formula	symmetry	system	method	remark	result
Ga₂BP₃	Cc	-	PET-OMAD-S (machine-learned potential)	-	lowest zone-center optical phonon frequency (negative if imaginary) 94.50 1/cm
Re₂Pb	I4/mmm	-	DFT (PBEsol)	-	lowest zone-center optical phonon frequency (negative if imaginary) 25.40 1/cm
titanium monosulphide (TiS)	P6₃/mmc	+0.75% (0001) biaxial strain	r2SCAN meta-GGA	-	lowest zone-center optical phonon frequency (negative if imaginary) 242.1 1/cm
MoRh	R3̄m	-	PET-OMAD-S (machine-learned potential)	-	lowest zone-center optical phonon frequency (negative if imaginary) 113.9 1/cm
lonsdaleite germanium	-	+0.75% (0001) biaxial strain	DFT (PBEsol)	-	lowest zone-center optical phonon frequency (negative if imaginary) 50.50 1/cm
rock-salt lead monotelluride	-	uniaxial strain ε = -2.4% along [001]	DFT (PBE)	-	lowest zone-center optical phonon frequency (negative if imaginary) 28.69 1/cm
ordered Sn₀.₂₅Si₀.₇₅	P3m1	-	PET-OMAD-S (machine-learned potential)	-	lowest zone-center optical phonon frequency (negative if imaginary) 62.48 1/cm
rutile SnO2	P42/mnm	-1% biaxial strain in the (001) plane	DFT (PBE)	-	lowest zone-center optical phonon frequency (negative if imaginary) 101.9 1/cm
ordered Ta₀.₅Nb₀.₅Ir	P4/mmm	-1.6% (001) biaxial strain	DFT (PBEsol)	-	lowest zone-center optical phonon frequency (negative if imaginary) 94.26 1/cm
cubic tungsten monocarbide	-	-1.5% (110) biaxial strain	DFT (PBEsol)	-	lowest zone-center optical phonon frequency (negative if imaginary) 418.8 1/cm
perovskite-type rubidium niobate	Amm2	(001) in-plane biaxial strain of -4.5%, no out-of-plane cell relaxation	DFT (PBEsol)	-	lowest zone-center optical phonon frequency (negative if imaginary) 173.3 1/cm; average ε∞ 5.599; static refractive index n(0) averaged over directions 2.366
Fe₃CoB₄	Pm	-	PET-OMat-S (machine-learned potential)	-	lowest zone-center optical phonon frequency (negative if imaginary) 196.1 1/cm
TaNi2	I4/mmm	at 10 GPa	DFT (PBEsol)	doubtful: differences from other cells or methods may come from unequal k-meshes, smearings or other settings	lowest zone-center optical phonon frequency (negative if imaginary) 189.3 1/cm
K5Cl4I	R-3m	at 1 GPa	DFT (PBEsol)	-	lowest zone-center optical phonon frequency (negative if imaginary) 42.74 1/cm; average ε∞ 2.603; static refractive index n(0) averaged over directions 1.613; birefringence (ne − no) -0.015
GdPtHgMg	F-43m	-	PET-OMat-S (machine-learned potential)	-	lowest zone-center optical phonon frequency (negative if imaginary) 42.18 1/cm
Ga₅AlP₅Sb	P3m1	-	DFT (PBEsol)	-	lowest zone-center optical phonon frequency (negative if imaginary) 35.82 1/cm